Computed values

crystal  symmetry  system  theory  remark  result
ordered TiAsTe₀.₅Se₀.₅  No. 44  -  LDA  -  mean density of states in a window of roughly ±0.4 eV centred on E_F 0.224 states/eV per atom
RbNaSe  No. 129  -  r²SCAN  -  hole conductivity effective mass (directional harmonic mean) 1.252 m₀
Y₃GaO₆  No. 36  at 12 GPa  r²SCAN  -  wavenumber of the lowest-lying optical phonon at the Brillouin zone centre (negative if imaginary) 96.52 1/cm
Au2Cu  I4/mmm  -  PET-OMAD-S (machine-learned potential)  without LO-TO splitting  highest Γ-point phonon frequency 199 1/cm
SrCaSb  No. 139  -  vdW-DF2  -  theoretical band gap 0.21 eV
ordered Mg₀.₅Cd₀.₅GeAs₂  No. 82  at 3 GPa  PET-OMat-S (machine-learned potential)  -  atomic volume 24.6 Å³/atom
AgSc₄Zr  No. 123  -  PBEsol  -  bulk elastic modulus 68 GPa
ordered In₀.₈Ga₀.₂N  No. 44  -  GFN1-xTB (tight binding)  -  atomic volume 16.3 Å³/atom